Computed values

With LDA, we obtain for cation-codoped polar orthorhombic HfO₂ containing Y (3.12% of cation sites) and P (3.12% of cation sites) (stress-free, one quasi-random Hf30YPO64 cell, uniform polarization reversal through the tetragonal structure) (remark: not checked against measurements) an energy of the reversed state relative to the start, with the dopants left in place of -1.9 meV per formula unit and a spontaneous polarization (half the charge switched along c) of 50.0 μC/cm².